We ran r2SCAN meta-GGA on the 193Ir Mössbauer spectrum of SrIrAl2 [Cmcm] and found that its quadrupole splitting (Ir) is 3.15 mm/s, its field gradient Vzz (Ir) is 20.4 ×10²¹ V/m² and its field gradient's asymmetry (Ir) is 0.07.
We ran r2SCAN meta-GGA on EuIrAl4Si2 [P4/mmm, #123] and found that its quadrupole coupling size (Ir) is 6.55 MHz and its highest NQR line (Ir) is 3.28 MHz.
When Hf on Ga's site next to a vacancy of O in β-Ga2O3 [C2/m] is calculated with PBE0 (remark: at or just beyond a band edge in HSE06), the transition level above valence band (+1/0) is 4.69 eV and the transition level below conduction band (+1/0) is 0.22 eV.
We ran r2SCAN meta-GGA on Mg2Au2Al3 [C2/m, #12] and found that its field gradient Vzz (Au) is -10.7 ×10²¹ V/m² and its field gradient's asymmetry (Au) is 0.17.
When interstitial H in RuPSe [P21/c] is calculated with DD-RSH-CAM, the transition level above valence band (+1/0) is 0.47 eV, the transition level below conduction band (+1/0) is 0.16 eV, the transition level above valence band (0/-1) is 0.50 eV and the transition level below conduction band (0/-1) is 0.13 eV.
We ran r²SCAN+U on Co2(OH)3Cl [C2/m, #12] (at 300 K) and found that its heat capacity weighted anharmonic linewidth percent of frequency is 2.3.
When LaAsS [Pnma, #62] is calculated with HSE06 with spin–orbit coupling, the undoped Seebeck coefficient with scattering by density of states (300 K) is -31 μV/K, the undoped Seebeck coefficient with scattering by density of states (600 K) is -26 μV/K and the undoped Seebeck coefficient with scattering by density of states (900 K) is -13 μV/K.
We ran r²SCAN with spin–orbit coupling on Al2WO6 [P42/mnm, #136] and found that its undoped Seebeck coefficient (a, 900 K) is 266 μV/K and its undoped Seebeck coefficient (c, 900 K) is -700 μV/K.
We ran r²SCAN with spin–orbit coupling on Zr5Mn4Cu [P4/mmm, #123] and found that its magnetic anisotropy constant is 0.32 MJ/m³ and its magnetic anisotropy energy is 0.094 meV per magnetic atom.
We ran r²SCAN with HSE06 band edges on a potassium interstitial (K_i) in K2TiO3 [Cmcm, #63] (in the growth that favours it most) (remark: further charges may be stable) and found that its formation energy with Fermi level at valence band top (charge +1) is -1.76 eV and its formation energy with Fermi level at valence band top (charge 0) is 2.49 eV.
When HfNi4P2 [P42/mnm, #136] is calculated with r2SCAN meta-GGA, the colour CIELAB (C*) is 3.
We ran r²SCAN with spin–orbit coupling on Fe2ZrGa [Pmma, #51] and found that its orbital moments (spins along c, Zr) is -0.012 μB, its orbital moments (spins along c, Ga) is 0.000 μB, its orbital moments (spins along a, Zr) is -0.011 μB and its orbital moments (spins along a, Ga) is -0.003 μB.
We ran r²SCAN with spin–orbit coupling on LaFeP [P4/nmm] and found that its orbital moments (spins along c, Fe) is 0.027 μB and its orbital moments (spins along a, Fe) is 0.024 μB.
When lapieite (CuNiSbS3) is calculated with r²SCAN with spin–orbit coupling (remark: The undoped crystal's own electrons and holes change the coefficient by 10 μV/K or more up to 10¹⁹ per cm³ at 600 K and up to 10²⁰ at 900 K, and the second set's often at heavier doping and lower temperature too. Those values hang on the gap, and on giving electrons and holes the same relaxation time. r2SCAN usually makes a gap too narrow), the undoped Seebeck coefficient (600 K) is 15 μV/K and the undoped Seebeck coefficient (900 K) is 27 μV/K.
We ran r²SCAN with spin–orbit coupling on Na2Mn2CrS6 [C2/m, #12] and found that its orbital moments (spins along [2 0 −1], Mn) is -0.001 μB, its orbital moments (spins along [2 0 −1], Cr) is -0.017 μB, its orbital moments (spins along b, Mn) is 0.003 μB and its orbital moments (spins along b, Cr) is -0.017 μB.
When Co3Rh2 [Immm, #71] is calculated with r²SCAN with spin–orbit coupling, the magnetic anisotropy constant is 0.24 MJ/m³, the magnetic anisotropy energy is 0.031 meV per magnetic atom, the magnetic anisotropy field is 0.41 T, the magnetic hardness parameter is 0.37 and the bound on the energy product is 353 kJ/m³.
When tin at the bismuth position (Sn_Bi) in monoclinic Bi4Ti3O12 (site 2a at 0.45 0.25 0.74, in the growth that favours it most) is calculated with r²SCAN with HSE06 band edges, the formation energy with Fermi level at valence band top (charge +1) is -1.25 eV.
When Cu2Au2In [C2/m, #12] is calculated with r2SCAN meta-GGA, the quadrupole coupling size (Au) is 68.1 MHz and the highest NQR line (Au) is 35.0 MHz.
We ran r²SCAN+rVV10 with HSE06 band edges on PtSe2(0001) on PbSe(100) (remark: this method failed a lab check: a barrier's change between two metals on one substrate) and found that its electron barrier is 0.16 eV and its hole barrier is -0.01 eV.
When cubic FeV2O4 is calculated with HSE06 hybrid DFT, the magnetic moment is 0.00 μB per atom. Experimentally, FeV2O4 (Fd-3m) has a saturation moment per atom of 0.151 μB (spinel, 4 K).
We ran r²SCAN+rVV10 with HSE06 band edges on the RuAs2(010)/BiAlO3(11-20) heterointerface (remark: this method missed its lab check) and found that its conduction offset (film less substrate) is -1.08 eV.
We ran r2SCAN meta-GGA on BaVS3 [Cc, #9] and found that its rms displacement at 298 K (Ba, a) is 0.127 Å, its rms displacement at 298 K (Ba, b) is 0.127 Å, its rms displacement at 298 K (Ba, c) is 0.127 Å, its rms displacement at 298 K (V, a) is 0.098 Å, its rms displacement at 298 K (V, b) is 0.095 Å and its rms displacement at 298 K (V, c) is 0.087 Å.
We ran r2SCAN meta-GGA on ScPd6Au [P4/mmm, #123] and found that its field gradient Vzz (Au) is -0.21 ×10²¹ V/m² and its field gradient's asymmetry (Au) is 0.00.
When NiPd14Au [Amm2, #38] is calculated with r2SCAN meta-GGA, the mean Bader charge (Ni) is 0.48 e, the mean Bader charge (Pd) is -0.02 e and the mean Bader charge (Au) is -0.22 e.